Simulation summary

We ran r²SCAN on In3Rh2Hf3 (P-62m) (species: Al, start: crystal) and found that its energy liberated by reaction with solid Al is 0.68 eV per Al atom and its first-step aluminum uptake by weight of starting material is 10.8 %.

We ran r²SCAN on LuNiAl (P-62m) (remark: the crystal is unstable) and found that its energy liberated by reaction with solid Al is 0.85 eV per Al atom.

We ran r²SCAN on ZrNiAl (P-62m) and found that its energy liberated by reaction with solid Al is 0.67 eV per Al atom and its first-step aluminum uptake by weight of starting material is 24.0 %.

When Al2Y4O (I4/mmm) is calculated with r²SCAN (remark: the crystal is unstable), the energy liberated by reaction with solid Al is 2.56 eV per Al atom.

We ran r²SCAN on BiLa3O6 (R-3) (remark: the crystal is unstable) and found that its energy liberated by reaction with solid Al is 5.96 eV per Al atom.